First-principles data

rev-vdW-DF2 gives the TS geometry for migration of atomic oxygen into Rh(110) (1.6 O atoms/nm², between its most stable site up to 2.15 Å deep and that 2.15 to 4.3 Å deep) a height of O above the clean surface's top atoms of -3.04 Å, a distance from O to the nearest Rh of 1.93 Å and a Bader charge of O of -0.83 e.